First-principles data

r2SCAN run on CrRh3 in P-6m2, #187 finished: bulk modulus B = 224 GPa